Calculated properties

AlVO4 [I-4]
functional: r2SCAN
mean phonon frequency (Al): 473 cm-1
mean phonon frequency (V): 442 cm-1
mean phonon frequency (O): 444 cm-1

NbVP [Pnma]
functional: r2SCAN
mean phonon frequency (Nb): 174 cm-1
mean phonon frequency (V): 257 cm-1
mean phonon frequency (P): 348 cm-1

RbOH [Cmc21]
functional: r2SCAN
mean phonon frequency (Rb): 81 cm-1
mean phonon frequency (O): 252 cm-1
mean phonon frequency (H): 1669 cm-1

NiHfCl6 [P-31c]
functional: r²SCAN+U+rVV10
mean phonon frequency (Ni): 162 cm-1
mean phonon frequency (Hf): 118 cm-1
mean phonon frequency (Cl): 193 cm-1

Zn4MnTe5 [I-4]
functional: r²SCAN+rVV10
mean phonon frequency (Zn): 138 cm-1
mean phonon frequency (Mn): 161 cm-1
mean phonon frequency (Te): 114 cm-1

TaAs [I41md]
functional: r2SCAN
mean phonon frequency: 185 cm-1
Debye temperature of the mean phonon frequency: 355 K
widest phonon gap: 26 cm-1
zero point energy: 34.4 meV/atom
isochoric specific heat at 298 K: 0.181 J/(g K)

BaBi2Mo4O16 [C2/c]
functional: r2SCAN
mean phonon frequency (Ba): 84 cm-1
mean phonon frequency (Bi): 87 cm-1
mean phonon frequency (Mo): 280 cm-1
mean phonon frequency (O): 420 cm-1

Sc4BiS2 [Cmcm]
functional: r2SCAN
mean phonon frequency (Sc): 191 cm-1
mean phonon frequency (Bi): 86 cm-1
mean phonon frequency (S): 285 cm-1

MnCr2Se6 [C2/m]
functional: r²SCAN+rVV10
mean phonon frequency (Mn): 209 cm-1
mean phonon frequency (Cr): 191 cm-1
mean phonon frequency (Se): 145 cm-1

KH4C2PO6 [P21]
functional: r2SCAN
mean phonon frequency (K): 118 cm-1
mean phonon frequency (H): 1630 cm-1
mean phonon frequency (C): 904 cm-1
mean phonon frequency (P): 632 cm-1
mean phonon frequency (O): 505 cm-1

AgRuTeO6 [P-31c]
functional: r2SCAN
mean phonon frequency: 360 cm-1
Debye temperature of the mean phonon frequency: 690 K
widest phonon gap: 85 cm-1
zero point energy: 66.9 meV/atom
isochoric specific heat at 298 K: 0.392 J/(g K)

Ca3Mg2Cu2P4 [P-3m1]
functional: r2SCAN
mean phonon frequency (Ca): 175 cm-1
mean phonon frequency (Mg): 271 cm-1
mean phonon frequency (Cu): 136 cm-1
mean phonon frequency (P): 250 cm-1

Dy3FeGaS7 [P63]
functional: r2SCAN
mean phonon frequency (Dy): 97 cm-1
mean phonon frequency (Fe): 137 cm-1
mean phonon frequency (Ga): 191 cm-1
mean phonon frequency (S): 245 cm-1

YF3 [Cmcm]
functional: r2SCAN
mean phonon frequency (Y): 195 cm-1
mean phonon frequency (F): 306 cm-1

MnCo6Al5 [Cmmm]
functional: r2SCAN
mean phonon frequency (Mn): 243 cm-1
mean phonon frequency (Co): 223 cm-1
mean phonon frequency (Al): 328 cm-1

LuBiO2 [R-3m]
functional: r2SCAN
mean phonon frequency: 239 cm-1
Debye temperature of the mean phonon frequency: 459 K
widest phonon gap: 46 cm-1
zero point energy: 44.5 meV/atom
isochoric specific heat at 298 K: 0.208 J/(g K)